DFT results

Ir4Si5 (P21/m); r²SCAN; λ⟨ω²⟩ (r2SCAN) 171 meV²; ω_log (r2SCAN) 14.6 meV
LiAgAl₂Te₄ (I4̄, No. 82); HSE06+D3; magnetization M 0.0 μB per atom
NaPTeO₅ (P1̄, No. 2); r²SCAN+rVV10; formation energy -2.0 eV per atom
PtBe (P2₁3, No. 198); r²SCAN; V/N 12 Å3/atom